Calculations on the (001) surface of TiIn [Pmma] (10.2 Å film) with GGA-PBEsol yield a density of electronic states g(E) within roughly 0.2 eV on either side of the Fermi level of 1.498 states/eV per atom.

With GGA-PBEsol, we obtain for a substitutional bromine impurity at the chlorine site (BrCl) (2-fold site) in triclinic H8CdCuO4Cl4 [No. 2] (1 in 12) a maximum local spin moment of 0.582 μB.

With rev-vdW-DF2, we obtain for monoclinic Au6AgIn3 [No. 11] a density of electronic states g(E) within roughly 0.4 eV on either side of the Fermi level of 0.300 states/eV per atom.

Calculations on an ultrathin sheet of monoclinic TaMo2Se6 [No. 8] (1 layer) with rVV10 yield a density of electronic states g(E) within roughly 0.2 eV on either side of the Fermi level of 0.521 states/eV per atom.

With HSE06 hybrid DFT, we obtain for the (10-10) surface of HfZr2Co3 [P-3m1] (3.8 Å film) (remark: doubtful) a net magnetization of 0.38 μB per atom.

With MACE-MPA-0 (machine-learned potential), we obtain for Nb4Co4SiGe3 [P-43m] a bulk modulus B_0 of 196 GPa.

With HSE06 hybrid DFT, we obtain for a substitutional silicon impurity at the antimony site (SiSb) (site 1 of 2) in orthorhombic Al2AsSb [No. 25] (1 in 12) a calculated width of the largest electronic gap close to E_F of 0.966 eV and a calculated HOMO-LUMO gap of 0.000 eV.

Calculations on a rhombohedral Ni2CuAl4(11-20) slab [No. 166] (8.1 Å film) with GGA-PBEsol yield a surface energy per unit area of 1.63 J/m2.

With HSE06 hybrid DFT, we obtain for tetragonal Li2RaGeTe4 [No. 121] a V/N of 33.3 Å3/atom.

Calculations on a rhombohedral LiTbSe2(11-20) slab [No. 166] (8.1 Å film) with SevenNet-0 (machine-learned potential) yield a surface energy per unit area of 0.70 J/m2.

With HSE06 hybrid DFT, we obtain for a neutral hafnium-site vacancy (VHf) in trigonal HfZrCSb [No. 164] (32-atom cell, from the pure elements) (remark: doubtful: it includes the strain energy of another functional's geometry) an E_f of 3.95 eV.

Calculations on trigonal Ta2Nb [No. 164] with SCAN yield a density of electronic states g(E) within roughly 0.2 eV on either side of the Fermi level of 1.247 states/eV per atom and a Fermi velocity averaged over the Fermi surface of 4.003 10⁵ m/s.

Calculations on rhombohedral InAlSe3 [No. 160] with rVV10 yield a C13 of 16.62 GPa, a C33 of 45.54 GPa, a C44 of 8.15 GPa and a Poisson's ratio (Hill) of 0.304.

With N12, we obtain for a substitutional cobalt impurity at the calcium site (Co_{Ca}) in monoclinic CaV2O5 [No. 11] (1 in 4) (remark: doubtful: the moment doesn't fit the electron count, so bands are partly filled on this k-mesh) a net spin magnetisation per cell of 2.796 μB and a maximum local spin moment of 2.244 μB.

With N12, we obtain for 1T-Li2NiO2 a calculated band-gap energy of 1.20 eV.

With HSE06 hybrid DFT, we obtain for a rhombohedral MgCdTe2(11-20) slab [No. 160] (11.4 Å film) an E_vac − E_VBM of 5.98 eV.

Calculations on tetragonal UReO6 [No. 123] with r2SCAN meta-GGA yield a density of electronic states g(E) within roughly 0.4 eV on either side of the Fermi level of 0.585 states/eV per atom and a mixing energy relative to UO3 and ReO3 in the Pm-3m structure of 140.6 meV per atom.

With GGA-PBEsol, we obtain for a trigonal AlB3P2As2(11-20) slab [No. 156] (8.4 Å film) an E_vac − E_VBM of 4.88 eV.

Calculations on monoclinic Pt2Se3S [No. 10] with HSE06+D3 yield a calculated band-gap energy of 0.67 eV.

With GGA-PBEsol, we obtain for the (100) surface of NdIrSi3 [I4mm] (8.4 Å film) a net magnetization of 0.67 μB per atom.

With GGA-PBEsol, we obtain for neutral hydrogen at an interstitial site (H_{i}) in orthorhombic Ba5Pd2Sn [No. 69] (32-atom cell) (remark: doubtful: the moment doesn't fit the electron count, so bands are partly filled on this k-mesh) a calculated HOMO-LUMO gap of 0.000 eV.

With r²SCAN+D3(BJ), we obtain for a substitutional vanadium impurity at the osmium site in orthorhombic osmium tetrachloride [No. 65] (1 in 6) a net spin magnetisation per cell of 1 μB and a maximum local spin moment of 1.195 μB.

Calculations on neutral antisite tantalum on the molybdenum sublattice (TaMo) (next to 6 Se) in trigonal Ta2Mo2Se5Te3 [No. 156] (36-atom cell) with r²SCAN+rVV10 yield a density of electronic states g(E) within roughly 0.4 eV on either side of the Fermi level of 0.373 states/eV per atom, a spin polarisation in the vicinity of the Fermi level of -1.64 % and a maximum local spin moment of 0.420 μB.

Calculations on Hf4TeS3H4Br4 [R3m] with DD-RSH-CAM yield a calculated band-gap energy of 2.89 eV.

Calculations on a neutral Ag-on-Ca antisite in Sr2CaAg2 [P4/mbm] (30-atom cell, from the pure elements) with BEEF-vdW (remark: doubtful: it includes the strain energy of another functional's geometry) yield an E_f of -0.05 eV.

Calculations on trigonal V2Mo3Cr4 [No. 164] with r²SCAN+rVV10 yield a ΔE_f of 0.07 eV/atom.

With r2SCAN meta-GGA, we obtain for a tetragonal Ti2PtSi2(100) slab [No. 127] (15.4 Å film) a density of electronic states g(E) within roughly 0.2 eV on either side of the Fermi level of 0.625 states/eV per atom.

Calculations on a substitutional zinc impurity at the nickel site (ZnNi) in cubic ScNi4Au [No. 216] (6.25% Zn) with r2SCAN meta-GGA yield a cell parameter a of 6.776 Å, an average nearest-neighbor distance at the 6-coordinate dopant site of 2.416 Å and a relative change in volume per atom of 0.956 %.

Calculations on Li substituting for Au (7-fold site) in Au3Sn2Sb2 [C2/m] (1 in 12) with r²SCAN+SOC yield a density of electronic states g(E) within roughly 0.4 eV on either side of the Fermi level of 0.398 states/eV per atom.

With r2SCAN meta-GGA, we obtain for a neutral arsenic-site vacancy (VAs) (site 2 of 2) in orthorhombic La5As4Sb [No. 71] (50-atom cell) an average displacement of first-nearest-neighbor atoms away from the defect site of 0.118 Å and a greatest distance moved by any host atom of 0.139 Å.

Calculations on a substitutional zirconium impurity at the lanthanum site (ZrLa) (6-fold site) in tetragonal La3Al2 [No. 127] (1 in 18) with GGA-PBEsol yield a substitution energy E_sub of 0.32 eV.

With SG4, we obtain for a substitutional bismuth impurity at the silicon site (BiSi) in B20 nickel monosilicide [No. 198] (1 in 16) a substitution energy E_sub of 3.44 eV.